Computed values

Calculations on Sc4AlN5 (C2/m) (+3% biaxial strain in the (010) plane) with DFT (PBE) yield a mean biaxial stress (tension positive) of 12.53 GPa.
With vdW-DF, we obtain for W2Nb2Si3Ge (Pmm2, orthorhombic) a volume per atom of 16.5 A^3/atom.
Calculations on SrTiN2 (P4/nmm, tetragonal) with AM05 yield a volume per atom of 14.4 A^3/atom.
Calculations on ordered Sn0.4375Ge0.125Si0.4375 (P3m1, trigonal) (P = 3 GPa) with PET-MAD-S 1.6 (machine-learned potential) yield a volume per atom of 25.4 A^3/atom.
Calculations on BaMgHfTiO6 (F-43m, cubic) with DFT (PBEsol) yield a formation energy of -2.92 eV per atom.
Calculations on NaLaFeTaO6 (F-43m, cubic) (P = 6 GPa) with DFT (PBEsol) (remark: doubtful) yield a spin polarization ratio near the Fermi energy of -100 % and a maximum atom-resolved spin moment of 0.902 μB.
Calculations on SnSi2Ge3 (Imm2, orthorhombic) ([001] axis strained uniaxially by -0.5%) with optB88-vdW yield an energy difference ΔE with respect to the unstrained lattice of 0.153 meV per atom and a uniaxial tensile stress (negative in compression) of -0.410 GPa.
Calculations on HfTi2Nb2N5 (R3m, rhombohedral) ([11-20] axis strained uniaxially by -2%) with DFT (PBEsol) yield a volume per atom of 10.1 A^3/atom.
Calculations on TlBiO3 (Pbcm, orthorhombic) with DFT (PBEsol) yield a formation energy of -0.62 eV per atom.
With DFT (PBEsol), we obtain for K2TaNbO6 (P4/mmm) a calculated direct gap Eg,dir of 1.803 eV.
Measurements on PbTe (Fm-3m) find an electron mass of 0.21 m_e (halite, density-of-states). Calculations on rock-salt lead monotelluride with DFT (PBE) yield an electron effective mass of 0.14 m0.
Calculations on CsCl-type LaIn (Pm-3m, cubic) with vdW-DF yield a density of states N(E) averaged over approximately EF ± 0.2 eV of 0.657 states/eV per atom, an average band velocity magnitude at EF of 3.509 10⁵ m/s and a Hill-averaged shear modulus GH of 19.55 GPa.
Calculations on Sn6O (P-31c, trigonal) with SevenNet-0 (machine-learned potential) (remark: without LO-TO splitting) yield a highest optical phonon frequency at Γ of 183 cm⁻¹.
With revTPSS, we obtain for lautite (CuAsS) (Pnma, orthorhombic) a density of states N(E) averaged over approximately EF ± 0.4 eV of 0.094 states/eV per atom.
Calculations on YAlN2 (P-3m1, trigonal) with PET-OMat-S (machine-learned potential) yield a volume per atom of 11.6 A^3/atom.
Calculations on Pd2Ni2GeSi3 (Pm) (+3% biaxial strain in the (001) plane) with PET-OMat-S (machine-learned potential) yield an energy difference ΔE with respect to the unstrained lattice of 13.80 meV per atom and a mean biaxial stress (tension positive) of 5.101 GPa.
With DFT (PBEsol), we obtain for Ga5AlN5P (P3m1, trigonal) (P = 16 GPa) a density of states N(E) averaged over approximately EF ± 0.4 eV of 0.065 states/eV per atom.
With AM05, we obtain for ordered Cs0.5Rb0.5Cl (P4/mmm, tetragonal) (remark: doubtful) a directional harmonic mean hole mass ⟨1/mh*⟩⁻¹ of 1.863 m0.
Experiment gives VMn2Al (Fm-3m) a saturation moment per atom of 0.455 μB (L2_1). With DFT (PBEsol), we obtain for Heusler VMn2Al (Fm-3m, cubic) (remark: doubtful) a total magnetic moment per atom of 0.49 μB per atom.
Calculations on Mo3Si3C5 (Cm, monoclinic) with PET-OMat-S (machine-learned potential) (remark: without LO-TO splitting) yield a highest optical phonon frequency at Γ of 826 cm⁻¹.
With DFT (r2SCAN), we obtain for MnCoPdNi (Pmm2, orthorhombic) ((010) plane strained biaxially by +2%) a density of states N(E) averaged over approximately EF ± 0.2 eV of 0.557 states/eV per atom, an average band velocity magnitude at EF of 4.067 10⁵ m/s, a spin polarization ratio near the Fermi energy of -51.69 % and a maximum atom-resolved spin moment of 3.810 μB.
With DFT (PBEsol), we obtain for InBN2 (R3m, rhombohedral) (P = 5 GPa) a relative volume variation of -2.683 %.
With PBE+D3, we obtain for LaBi3 (Pm-3m) (remark: doubtful) a density of states N(E) averaged over approximately EF ± 0.2 eV of 0.595 states/eV per atom and an average band velocity magnitude at EF of 7.270 10⁵ m/s.
With DFT (PBEsol), we obtain for Ti4CrFe2Cu (R3m, rhombohedral) (remark: doubtful: it includes the strain energy of another functional's geometry) a formation energy of -0.22 eV per atom.